With PW6B95-D3(BJ)//ωB97X-D3(BJ), we obtain for the homogeneous gas-phase silylation step SiH3N(CH3)2 + SiH4 → CH3N(CH3)SiH2SiH3 + H2 (remark: not checked against measurements) a ΔH of reaction at 298 K of 14.1 kJ/mol. With CCSD(T)//PBE0-D3(BJ), we obtain for the gas-phase reaction Ta(vinyl)F4 → TaHF4 + C2H2 (remark: not checked against measurements) an enthalpy change of the reaction at 298 K of 189.1 kJ/mol. With ωB97M-V//ωB97X-D3(BJ), we obtain for the gas-phase ligand-exchange reaction Co(CH2CHCH2)(CO)3 + Al(CH3)2Cl → CoCl(CO)3 + Al(CH2CHCH2)(CH3)2 (remark: not checked against measurements) a ΔH of reaction at 298 K of 74.2 kJ/mol, a ΔG_rxn (100 °C, 1 bar) of 58.8 kJ/mol, a ΔG_rxn (200 °C, 1 bar) of 54.6 kJ/mol, a ΔG_rxn (300 °C, 1 bar) of 50.2 kJ/mol and a ΔG_rxn (400 °C, 1 bar) of 45.8 kJ/mol. With r2SCAN-D4//PBE0-D3(BJ), we obtain for the gas-phase reaction Te(vinyl)2 → TeH(vinyl) + C2H2 (remark: not checked against measurements) an enthalpy change of the reaction at 298 K of 161.7 kJ/mol. With r2SCAN-D4//ωB97X-D3(BJ), we obtain for the gas-phase ligand exchange Cu(acac)2 + AlH(CH3)2 → CuH(acac) + Al(acac)(CH3)2 (acac: acetylacetonate) (remark: not checked against measurements) a ΔH of reaction at 298 K of -109.5 kJ/mol. Calculations on the gas-phase reaction WO2Cl2 + H2 → WO2HCl + HCl with r2SCAN-D4//PBE0-D3(BJ) (remark: not checked against measurements) yield an enthalpy change of the reaction at 298 K of 128.8 kJ/mol. Calculations on the gas-phase reaction H2O + Si(OCH3)(OSiH3)3 → Si(OH)(OSiH3)3 + CH3OH (second reactant: a molecular model of a methoxy group; surface modeled: silica) with r2SCAN-D4//ωB97X-D3(BJ) (remark: not checked against measurements) yield a ΔH of reaction at 298 K of 4.7 kJ/mol. Calculations on the gas-phase formation of SiCl3NHN(CH3)2 and H2 from SiHCl3 and (CH3)2NNH2 by protonolysis with PBE0-D3(BJ)//ωB97X-D3(BJ) yield a ΔH of reaction at 298 K of -64.9 kJ/mol.